## Ir-Co-Pt compound Ir2CoPt in R3m
r2SCAN results
remark: without LO-TO splitting
highest phonon wavenumber at q = 0 (without LO–TO splitting): 258 cm⁻¹

## SrAgCu2Sb2 in P-3m1
r²SCAN+D3(BJ)+SOC results
density of states within about 0.4 eV of the Fermi energy: 0.390 states/eV per atom

## CoAs2O6 in P-31m, (11-20) face, 9.6 Å film
LDA results
remark: not the ground state
net magnetic moment μ: 0.3 μB per atom

## NaSr4B3N6 in Im-3m, neutral N monovacancy (V_N), 28-atom cell, from the pure elements
r²SCAN+D3(BJ)-ATM results
E_form: 4.3 eV

## Sn2O3 (ditin trioxide), P on the Sn site (P_Sn) (6-fold site) in a sheet, 1 in 12
WC results
remark: doubtful
workfunction: 3.5 eV

## palladium tin selenide (Pd5SnSe) in P4/mmm, Mn on the Sn site (Mn_Sn), 1 in 4
BEEF-vdW results
density of states within about 0.4 eV of the Fermi energy: 0.515 states/eV per atom
degree of spin polarisation around EF: -1.37 %
total magnetic moment per cell: 4.842 μ_B
largest single-site spin moment (m_max): 4.167 μ_B

## PbSbO2I in P21/m
PBEsol results
mean atomic volume: 24 Å³ per atom

## VO2 (vanadium(IV) oxide) in I4/m, (100) face, 5.0 Å film
r2SCAN results
net magnetic moment μ: 0.3 μB per atom